Nb2Ge3 [No. 139], on the lattice of W2Ge3; DFT (r2SCAN); product of resistivity and electron mean free path along the c direction 11.11 10⁻¹⁶ Ω m²
MoPt5 [No. 189]; DFT (r2SCAN) (remark: doubtful); product of resistivity and electron mean free path along the c direction 16.37 10⁻¹⁶ Ω m²
NbNi4 [I4/m]; DFT (r2SCAN); product of resistivity and electron mean free path along the c direction 12.49 10⁻¹⁶ Ω m²
LaPtAlSi2 [No. 107]; DFT (r2SCAN); product of resistivity and electron mean free path along the c direction 24.61 10⁻¹⁶ Ω m²
CaAu2Si2 [No. 139]; DFT (PBEsol); product of resistivity and electron mean free path along the c direction 12.58 10⁻¹⁶ Ω m²
IrRh2Pt [No. 119]; DFT (PBEsol) (remark: doubtful); product of resistivity and electron mean free path along the c direction 4.879 10⁻¹⁶ Ω m²
Sn2AsTe [No. 166]; DFT (r2SCAN); product of resistivity and electron mean free path along the c direction 12.62 10⁻¹⁶ Ω m²
MoGe [No. 129]; DFT (r2SCAN); product of resistivity and electron mean free path along the c direction 31.28 10⁻¹⁶ Ω m²
SrPd2Sn2 [No. 139]; DFT (r2SCAN); product of resistivity and electron mean free path along the c direction 13.59 10⁻¹⁶ Ω m²
LaMo2B2N [No. 139]; DFT (r2SCAN); product of resistivity and electron mean free path along the c direction 12.32 10⁻¹⁶ Ω m²
Ti2Mo2Pt [No. 139]; DFT (r2SCAN) (remark: doubtful); product of resistivity and electron mean free path along the c direction 21.07 10⁻¹⁶ Ω m²
Sc3Zn2Ga [No. 123]; DFT (r2SCAN); product of resistivity and electron mean free path along the c direction 15.55 10⁻¹⁶ Ω m²